1. Fe6Co (R-3m): PBEsol lowest Γ-point phonon frequency excluding acoustic modes (imaginary reported as negative) 190.8 1/cm
2. Co4PtNi2 (R3m): MACE-MPA-0 (machine-learned potential) lowest Γ-point phonon frequency excluding acoustic modes (imaginary reported as negative) 54.36 1/cm
3. CdHg4Se2Te3 (R3m): MACE-MPA-0 (machine-learned potential) lowest Γ-point phonon frequency excluding acoustic modes (imaginary reported as negative) 17.42 1/cm
4. AuAgCuIn (P3m1): PBEsol lowest Γ-point phonon frequency excluding acoustic modes (imaginary reported as negative) 56.77 1/cm
5. Sc6IrAg5 (Cmmm): PBEsol lowest Γ-point phonon frequency excluding acoustic modes (imaginary reported as negative) 38.59 1/cm
6. NbV3Te8 (R-3m): rVV10 lowest Γ-point phonon frequency excluding acoustic modes (imaginary reported as negative) -73.21 1/cm
7. V2ZnN (P63/mmc): PET-MAD-S 1.6 (machine-learned potential) lowest Γ-point phonon frequency excluding acoustic modes (imaginary reported as negative) 86.52 1/cm
8. HfPdCu (I4mm): PBEsol lowest Γ-point phonon frequency excluding acoustic modes (imaginary reported as negative) 140.7 1/cm
9. Co2NiCu (I-4m2): PBEsol lowest Γ-point phonon frequency excluding acoustic modes (imaginary reported as negative) 191.7 1/cm
10. BeCdHgS3 (P3m1): MACE-MPA-0 (machine-learned potential) lowest Γ-point phonon frequency excluding acoustic modes (imaginary reported as negative) 27.28 1/cm
11. Y2CuTe (Cmcm): PBEsol lowest Γ-point phonon frequency excluding acoustic modes (imaginary reported as negative) 46.63 1/cm
12. LaMnRuP2 (I-4m2): MACE-MPA-0 (machine-learned potential) (remark: doubtful: it relaxed to a cell whose proportions differ from the given one's by over 8%) lowest Γ-point phonon frequency excluding acoustic modes (imaginary reported as negative) 49.50 1/cm
13. NaAcPo2 (R-3m): PBEsol lowest Γ-point phonon frequency excluding acoustic modes (imaginary reported as negative) 65.11 1/cm, mean clamped-ion dielectric constant 8.189, directionally averaged long-wavelength refractive index 2.862
14. Mn2ZnGa (Fm-3m): PET-OMat-S (machine-learned potential) lowest Γ-point phonon frequency excluding acoustic modes (imaginary reported as negative) 182.8 1/cm
15. Li2Ba2ZrS5 (C2/m): PBEsol lowest Γ-point phonon frequency excluding acoustic modes (imaginary reported as negative) 46.66 1/cm
16. BaAu2Sn (R-3m): MACE-MPA-0 (machine-learned potential) lowest Γ-point phonon frequency excluding acoustic modes (imaginary reported as negative) 45.03 1/cm